First-principles data

OH-terminated hexagonal La₂O₃(0001) at a coverage of 10.0 OH nm⁻², reaction MoO2Cl2 → MoO2Cl* + Cl*, supercell area of 1.20 nm² by optB88-vdW//r2SCAN+rVV10 (remark: not checked against measurements; other bonds change too; the product is barely a minimum; the slab has a lower form; the surface has many forms, and lower ones may exist) -> ΔE, separated reactants → adsorbed products -2.87 eV
amorphous MoO3 with 4.1 OH per nm² (a model of molybdenum's native oxide), carrying the product of Ru(dmbd)(CO)3 → Ru(dmbd)(CO)2* + CO, reaction Ru(dmbd)(CO)2* + H2 → RuH(CO)2(dmbd·H)*, supercell area of 1.46 nm² by HSE06-D3(BJ)//r2SCAN+rVV10 (remark: not checked against measurements; one patch of a glass that a learned potential made; the precursor's own reaction is doubtful) -> ΔE, separated reactants → adsorbed products -0.22 eV
AlN(0001) with 0.75 ML NH₂ and 0.25 ML NH₃ on the surface Al atoms, after the reaction N-H* + MoOCl₄ → N-MoOCl₃* + HCl, reaction MoOCl3* + H2 → MoHCl3(OH)*, supercell area of 1.00 nm² by ωB97M-V//r2SCAN+rVV10 (remark: not checked against measurements; the polar slab has an unscreened field; the precursor's own reaction is doubtful) -> ΔE, separated reactants → adsorbed products 0.33 eV
bare TiN(100), reaction MoCl5 → MoCl4* + Cl* at a full inhibitor layer of octylphosphonic acid (bound by OctPO3H2 → PC8H18O3* + ½ H2; 5.0 per nm²), less one molecule per cell,, 1.78 nm² cell by rev-vdW-DF2//r2SCAN+rVV10 (remark: not checked against measurements; a product has no bond to the surface, and might desorb) -> ΔE, separated reactants → adsorbed products -1.41 eV